| crystal | space group | system | functional | remark | result |
|---|---|---|---|---|---|
| Ga₅NiCoLa | C2/c, no. 15 | - | DFT-r2SCAN | - | theoretical density 7.473 g/cm3; average distance from each atom to its closest neighbor 2.439 Å; unit-cell edge length a 7.960 Å; unit-cell parameter b 9.746 Å; c 7.956 Å; lattice angle β of the conventional cell 119.4 deg |
| ScAu2Zn | Fm-3m | - | PET-MAD-S 1.6 (machine-learned potential) | - | polycrystalline longitudinal elastic wave velocity vl 3.386 km/s; speed of sound (shear waves, polycrystal) 1.415 km/s; θD from elastic constants 184.2 K |
| C₇H₇FO₄ | P1̄, no. 2 | - | r2SCAN+D4 | doubtful | directional harmonic mean hole mass ⟨1/mh*⟩⁻¹ 3.584 m0 |
| fergusonite NbLuO₄ | - | - | DFT-HSE06 | - | theoretical energy gap 5.22 eV |
| C2F6Te | P21/m | - | evGW0@r2SCAN | - | theoretical minimum vertical band gap 5.613 eV |
| Ga₃Co₂Fe | P4/mmm, no. 123 | under biaxial strain of +2% in the (001) plane | MVS | doubtful: the cells may be in different spin or electronic states, so their differences needn't come from the stated change | density of states within about 0.2 eV of the Fermi energy 0.795 states/eV per atom; electron spin polarization in an energy window around EF -37.30 %; largest local magnetic moment (spin contribution) 2.277 μB |
| C₁₀H₁₀O₄Te₂ | P1̄, no. 2 | pressurized to 1.5 GPa | r2SCAN+D4+SOC | - | theoretical energy gap 2.54 eV |
| PtMoSe₂Te₂ | Cm, no. 8 | - | rev-vdW-DF2 | - | theoretical energy gap 0.00 eV |
| KRhF6 | R-3 | - | r2SCAN+SOC | - | net magnetic moment μ 0.25 Bohr magnetons per atom |
| InGa2Al3P6 | P3m1 | - | DFT-r2SCAN | - | speed of sound (shear waves, polycrystal) 3.787 km/s; θD from elastic constants 452.5 K |
| PbHgTe2 | C2/m | - | WC | - | average volume per atom 30.3 Å³ per atom |
| Cs₂SiS₃ | C2/m, no. 12 | - | DFT-PBEsol | - | effective mass of electrons 1.50 m0 |
| CaNiF6 | R-3 | +2.4% biaxial strain in the (11-20) plane | PBEsol+U | - | theoretical minimum vertical band gap 2.028 eV |
| Mg3Pd4Sn2 | P-3m1 | - | PET-MAD-S 1.6 (machine-learned potential) | - | Voigt–Reuss–Hill shear modulus 30.69 GPa; Hill Young's modulus EH 83.18 GPa; single-crystal elastic constant C11 174.8 GPa; single-crystal elastic constant C12 70.32 GPa; single-crystal elastic constant C13 50.39 GPa; single-crystal elastic constant C33 170.1 GPa |
| Cu₃NS₄ | I4̄2m, no. 121 | - | DFT-PBEsol | - | density of states within about 0.2 eV of the Fermi energy 0.331 states/eV per atom |
| GaMn₆Ge | P6̄m2, no. 187 | - | DFT-HSE06 | - | average volume per atom 16.6 Å³ per atom |